Formula; System; Theory; Remark; H-S distance at the transition state (a bond that the reaction forms) [Å]; H-Hf distance at the transition state (a bond that the reaction forms) [Å]; H-H distance at the transition state (a bond that the reaction breaks) [Å]; S-Hf distance at the transition state (a bond that the reaction breaks, shorter of two) [Å]; S-Hf distance at the transition state (a bond that the reaction breaks, longer of two) [Å]; Lower bound on the transition state's imaginary frequency [cm-1]
amorphous HfO2 with 6.7 OH per nm²; "reaction C4H9S* + H2 → BuSH + H* at a full inhibitor layer of butanethiol (bound by BuSH + OH* → C4H9S* + H2O; 3.3 per nm²), 1.19 nm² cell"; r2SCAN+rVV10; one patch of a glass that a learned potential made; 1.37; 1.96; 1.68; 2.80; 3.10; 492